gas-phase electron-impact dissociative ionization e + RuBr2(CO)2 → RuBr(CO)2⁺ + Br + 2e
functional: ωB97M-V//ωB97X-D3(BJ)
remark: not checked against measurements
0 K thermochemical limit for the reaction: 10.90 eV

the gas-phase ion-pair formation e⁻ + OsS3 → OsS2⁺ + S⁻ + e⁻
functional: ωB97M-V//ωB97X-D3(BJ)
remark: not checked against measurements
0 K thermochemical limit for the reaction: 11.26 eV

gas-phase dissociative ionization e⁻ + SnCl4(OMe2) → SnCl4⁺ + Me2O + 2 e⁻
functional: r²SCAN-D4//ωB97X-D3(BJ)
remark: not checked against measurements
0 K thermochemical limit for the reaction: 11.38 eV

the gas-phase dissociative electron attachment e⁻ + ZrCp2Me2 → ZrCpMe2⁻ + Cp
functional: PBE0-D3(BJ)//ωB97X-D3(BJ)
remark: not checked against measurements; a ground state's spin is unsure
0 K thermochemical limit for the reaction: 3.99 eV

gas-phase ion-pair formation e⁻ + In(NHMe) → In⁺ + NHMe⁻ + e⁻
functional: ωB97M-V//ωB97X-D3(BJ)
remark: not checked against measurements
0 K thermochemical limit for the reaction: 8.04 eV

the gas-phase dissociative electron attachment e⁻ + CHF2Cl → CHFCl⁻ + F
functional: CCSD(T)//ωB97X-D3(BJ)
remark: not checked against measurements
0 K thermochemical limit for the reaction: 3.90 eV

the gas-phase dissociative electron attachment e⁻ + SiH2(NEt2) → SiH2 + NEt2⁻
functional: CCSD(T)//ωB97X-D3(BJ)
remark: not checked against measurements
0 K thermochemical limit for the reaction: 2.20 eV

capture of a free electron by vapor-phase RhH(CO)2 with dissociation to RhH(CO)⁻ + CO
functional: ωB97M-V//ωB97X-D3(BJ)
remark: not checked against measurements
0 K thermochemical limit for the reaction: 0.25 eV

the gas-phase dissociative ionization e⁻ + SnMe(OH)3 → Sn(OH)3⁺ + CH3 + 2 e⁻
functional: B2GP-PLYP-D3(BJ)//ωB97X-D3(BJ)
remark: not checked against measurements
0 K thermochemical limit for the reaction: 10.93 eV

the gas-phase dissociative ionization e⁻ + AlH(OH2) → AlH⁺ + H2O + 2 e⁻
functional: ωB97M-V//ωB97X-D3(BJ)
remark: not checked against measurements; a structure keeps a stray imaginary mode
0 K thermochemical limit for the reaction: 8.56 eV

SiH2(CF3)⁺ (rearranged) + H + 2e⁻ channel in the electron ionization of gas-phase SiH3(CF3)
functional: r²SCAN-D4//ωB97X-D3(BJ)
remark: not checked against measurements
0 K thermochemical limit for the reaction: 10.60 eV

the gas-phase ion-pair formation e⁻ + Hf(MeCp)2(OMe) → Hf(MeCp)2⁺ + OCH3⁻ + e⁻
functional: r²SCAN-D4//ωB97X-D3(BJ)
remark: not checked against measurements
0 K thermochemical limit for the reaction: 8.74 eV

the gas-phase dissociative ionization e⁻ + InF2Br → InFBr⁺ + F + 2 e⁻
functional: PBE0-D3(BJ)//ωB97X-D3(BJ)
remark: not checked against measurements
0 K thermochemical limit for the reaction: 12.59 eV

gas-phase dissociative ionization e⁻ + Sn(hmds)2 → Sn(hmds) + hmds⁺ (rearranged) + 2 e⁻, hmds: bis(trimethylsilyl)amido
functional: B2GP-PLYP-D3(BJ)//ωB97X-D3(BJ)
remark: not checked against measurements
0 K thermochemical limit for the reaction: 9.06 eV

capture of a free electron by vapor-phase TiF2(OH) with dissociation to TiF2⁻ + OH
functional: ωB97M-V//ωB97X-D3(BJ)
remark: not checked against measurements
0 K thermochemical limit for the reaction: 4.06 eV

gas-phase electron-impact dissociative ionization e + C2H5I → C2H5⁺ + I + 2e, parent molecule: iodoethane
functional: ωB97M-V//ωB97X-D3(BJ)
0 K thermochemical limit for the reaction: 10.28 eV

electron-impact cracking of FeCl(CO)4 gas to FeCl(CO)3⁺ + CO + 2e⁻
functional: r²SCAN-D4//ωB97X-D3(BJ)
remark: not checked against measurements
0 K thermochemical limit for the reaction: 9.83 eV

gas-phase dissociative ionization e⁻ + Ta(NtBu)(NEt2)2 → Ta(NEt2)2⁺ (rearranged) + NtBu + 2 e⁻
functional: r²SCAN-D4//ωB97X-D3(BJ)
remark: not checked against measurements; a ground state's spin is unsure
0 K thermochemical limit for the reaction: 11.28 eV

the gas-phase ion-pair formation e⁻ + nBuOH → nBu⁺ (rearranged) + OH⁻ + e⁻, parent molecule: 1-butanol
functional: PBE0-D3(BJ)//ωB97X-D3(BJ)
remark: not checked against measurements
0 K thermochemical limit for the reaction: 9.31 eV

gas-phase dissociative electron attachment e⁻ + In(C5Me5) → In⁻ + C5Me5
functional: B2GP-PLYP-D3(BJ)//ωB97X-D3(BJ)
remark: not checked against measurements; an atom's spin-orbit lowering may be too small
0 K thermochemical limit for the reaction: 2.85 eV

gas-phase ion-pair formation e⁻ + C3H8 → iPr⁺ + H⁻ + e⁻, parent molecule: propane
functional: r²SCAN-D4//ωB97X-D3(BJ)
remark: not checked against measurements
0 K thermochemical limit for the reaction: 10.63 eV

the gas-phase dissociative electron attachment e⁻ + HfCl3(NHMe) → HfCl3⁻ + NHMe
functional: r²SCAN-D4//ωB97X-D3(BJ)
remark: not checked against measurements
0 K thermochemical limit for the reaction: 3.13 eV

the gas-phase dissociative electron attachment e⁻ + GaH2(NHMe) → GaH2⁻ + NHMe
functional: CCSD(T)//ωB97X-D3(BJ)
remark: not checked against measurements
0 K thermochemical limit for the reaction: 2.59 eV

gas-phase dissociative attachment (e + CoCl2(OH) → OH⁻ + CoCl2)
functional: PBE0-D3(BJ)//ωB97X-D3(BJ)
remark: not checked against measurements
0 K thermochemical limit for the reaction: 0.37 eV